Simulation summary

Compound  Space group  System  Functional  Remark  Result
Ca4RhAu3  R-3m  neutral Rh-on-Au antisite (14-fold site), 32-atom cell  HISS  -  density of states within about 0.4 eV of the Fermi level 0.346 states/eV per atom
Co25Pb2  R-3m  far pair  HSE06  doubtful: the cells may be in different spin or electronic states, so their differences needn't come from the stated change  density of states within about 0.4 eV of the Fermi level 0.343 states/eV per atom; spin polarisation near the Fermi level -24.18 %; net spin moment of the cell 45.35 μB; largest spin moment on one atom 2.082 μB
tetragonal Ti2IrRhCo2Al2  P-4m2  neutral point defect Al_{Co} (site 1 of 2), 32-atom simulation cell  r2SCAN  -  density of states within about 0.4 eV of the Fermi level 0.315 states/eV per atom; spin polarisation near the Fermi level 92.09 %; net spin moment of the cell 8 μB; largest spin moment on one atom 1.346 μB
tetragonal Ca2Mg3Y  P4/mmm  point defect In_{Mg} (14-fold site), substituted fraction x = 1/12  PBEsol  -  density of states within about 0.4 eV of the Fermi level 0.868 states/eV per atom
cubic YAg5  F-43m  point defect Zn_{Ag} (6-fold site), substituted fraction x = 1/20  HSEsol  -  density of states within about 0.4 eV of the Fermi level 0.410 states/eV per atom
BaPdNiGa  R3m  Zn substituting for Pd, 1 in 8  optPBE-vdW  -  density of states within about 0.4 eV of the Fermi level 0.568 states/eV per atom
tetragonal BaCaRh2Ge2  P4mm  neutral point defect Ge_{Rh}, 24-atom simulation cell  EV93  -  density of states within about 0.4 eV of the Fermi level 0.593 states/eV per atom
rhombohedral Zr2VAl3  R-3m  point defect Zn_{Al}, substituted fraction x = 1/12  HSE06  -  density of states within about 0.4 eV of the Fermi level 0.600 states/eV per atom
tetragonal Ta3Cu2  I4/mmm  point defect W_{Ta} (14-fold site), 6.67% W substitution  LDA  -  density of states within about 0.4 eV of the Fermi level 0.548 states/eV per atom
trigonal Sc7Hf2  P-31m  point defect Y_{Sc} (next to 2 Hf and 10 Sc), 14.3% Y substitution  HSE06  -  density of states within about 0.4 eV of the Fermi level 1.103 states/eV per atom
tetragonal Ba2MgZn3Ga4  P-4m2  neutral point defect V_{Zn} (5-fold site), 30-atom simulation cell  HSE06  -  density of states within about 0.4 eV of the Fermi level 0.446 states/eV per atom
Al4Te3S  Pm-3m  -  MS2  -  density of states within about 0.4 eV of the Fermi level 0.348 states/eV per atom
tetragonal UCoGa5  P4/mmm  point defect Ni_{Co}, substituted fraction x = 1/4  r2SCAN+rVV10  -  density of states within about 0.4 eV of the Fermi level 0.828 states/eV per atom
Ti3Pd5  P4/mmm  W substituting for Pd (next to 5 Pd and 5 Ti), 1 in 20  PBEsol  -  density of states within about 0.4 eV of the Fermi level 0.867 states/eV per atom
Si6GeSn5  Cm  -  r2SCAN+rVV10  -  density of states within about 0.4 eV of the Fermi level 0.096 states/eV per atom
rhombohedral Sc2PBi  R-3m  -  TASK  -  density of states within about 0.4 eV of the Fermi level 0.258 states/eV per atom
tetragonal Ti4ZnGa11  P4mm  point defect Hf_{Ti} (site 2 of 4), 25% Hf substitution  r2SCAN+SOC  -  density of states within about 0.4 eV of the Fermi level 0.271 states/eV per atom
tetragonal Fe2NiPt  P4/mmm  -  PBEsol  -  density of states within about 0.4 eV of the Fermi level 0.832 states/eV per atom; spin polarisation near the Fermi level -23.01 %; largest spin moment on one atom 2.700 μB; magnetocrystalline anisotropy (positive for an easy axis) 0.589 meV/atom; magnetocrystalline anisotropy per volume (positive for an easy axis) 7.789 MJ/m³; orbital moment of the most magnetic element 0.065 μB
orthorhombic Nb24Te7Br  Cmmm  large pair separation  HSE12s  -  density of states within about 0.4 eV of the Fermi level 0.479 states/eV per atom
trigonal MgScGa  P31m  point defect Si_{Ga} (next to 6 Mg and 3 Sc), substituted fraction x = 1/9  LDA  -  density of states within about 0.4 eV of the Fermi level 0.545 states/eV per atom
tetragonal Sc2RuAgC  P4/mmm  point defect B_{C}, substituted fraction x = 1/6  PBEsol  -  density of states within about 0.4 eV of the Fermi level 0.555 states/eV per atom
trigonal Ni2SbTe3  P-3m1  point defect Ga_{Ni} (next to 6 Te), substituted fraction x = 1/12  r2SCAN  -  density of states within about 0.4 eV of the Fermi level 0.479 states/eV per atom
hexagonal Al3N2As  P6_3mc  -  r2SCAN  -  density of states within about 0.4 eV of the Fermi level 0.083 states/eV per atom
tetragonal YHfZn2  P4/mmm  point defect Cd_{Zn}, substituted fraction x = 1/16  r2SCAN  -  density of states within about 0.4 eV of the Fermi level 0.624 states/eV per atom
tetragonal Ca2Pt4ZnSn3  P-4m2  -  r2SCAN+SOC  -  density of states within about 0.4 eV of the Fermi level 0.491 states/eV per atom
Ta3Sn  Pm-3n  -  LAK  -  density of states within about 0.4 eV of the Fermi level 0.923 states/eV per atom
triclinic FePt3Ni2  P-1  -  r2SCAN  -  density of states within about 0.4 eV of the Fermi level 0.765 states/eV per atom; spin polarisation near the Fermi level -56.09 %; largest spin moment on one atom 3.388 μB
CaNiGa4  Pmma  neutral Ca interstitial, 24-atom cell  PBEsol  -  density of states within about 0.4 eV of the Fermi level 0.348 states/eV per atom
monoclinic SnGe  Cm  -  PBEsol  -  density of states within about 0.4 eV of the Fermi level 0.164 states/eV per atom
cubic Cu7Zn  Fm-3m  neutral point defect V_{Cu} (next to 12 Cu), 32-atom simulation cell  PBEsol  -  density of states within about 0.4 eV of the Fermi level 0.306 states/eV per atom
tetragonal Cr2Co  I4/mmm  point defect Al_{Co}, substituted fraction x = 1/9  r2SCAN  -  density of states within about 0.4 eV of the Fermi level 0.835 states/eV per atom
tetragonal LaNi4Zn2  I4/mmm  -  HISS  -  density of states within about 0.4 eV of the Fermi level 0.367 states/eV per atom